Simulation summary

Ti6CrBi2 (P-62m) was studied in DFT (r2SCAN), where its n(Bi 6p) per atom summed over filled states equals 3.8 and its bismuth 6p band centre (filled states only, Fermi level at zero) equals -3.75 eV.

La4GeSbSe2 (P2/m) was studied in r2SCAN+rVV10, where its elastic stiffness C11 equals 108 GPa, its elastic stiffness C12 equals 34.2 GPa, its elastic stiffness C13 equals 47.0 GPa, its elastic stiffness C22 equals 114 GPa, its elastic stiffness C23 equals 49.1 GPa and its elastic stiffness C33 equals 99.6 GPa.